Calculated properties

monoclinic Li2In4Bi2Se3S (space group C2) by BEEF-vdW (remark: doubtful: it includes the strain energy of another functional's geometry) => formation energy -0.53 eV per atom
monoclinic MnCoNiSe3 (space group P2_1/m) by rVV10 (remark: doubtful) => formation energy -0.26 eV per atom
hexagonal ordered Zn0.25Hg0.75S (space group P6_3mc) by vdW-DF2 (remark: doubtful: it includes the strain energy of another functional's geometry) => formation energy -0.19 eV per atom
V4W3 (space group I4/mmm) by HSE06 (remark: doubtful: it includes the strain energy of another functional's geometry) => formation energy -0.06 eV per atom
trigonal KScSe2 (space group P-3m1) by LDA (remark: doubtful: it includes the strain energy of another functional's geometry) => formation energy -1.66 eV per atom
monoclinic potassium carbodiimide (space group C2/m) by r²SCAN => formation energy -0.62 eV per atom
tetragonal DyIr2Si2 (space group I4/mmm) by r²SCAN => formation energy -1.18 eV per atom
orthorhombic Y9ZnGa2 (space group Cmmm) by AM05 (remark: doubtful: it includes the strain energy of another functional's geometry) => formation energy -0.24 eV per atom
Sr2Mg6Sn3 (space group P-62m) by HSE06 (remark: doubtful: it includes the strain energy of another functional's geometry) => formation energy -0.36 eV per atom
monoclinic Ba8Pt3Pd2 (space group C2/m) by r²SCAN => formation energy -0.64 eV per atom
Hf6PtSe2 (space group P-62m) by HSE06 (remark: doubtful: it includes the strain energy of another functional's geometry) => formation energy -0.76 eV per atom
tetragonal Sc5SiSe4 (space group I4/m) by PBEsol => formation energy -1.55 eV per atom